r2SCAN gives RbB3O5 (space group Cc) a net magnetic moment of 0.00 μB per atom.
r2SCAN predicts that EuRuIrAs2 (europium ruthenium iridium arsenide) (space group No. 129) has a largest atomic moment of 6.85 μB, a magnetisation of 0.00 T, a size of the spin polarisation at Fermi level of 0.0 % and a lead of parallel spins over the best other order of -1 meV per magnetic atom.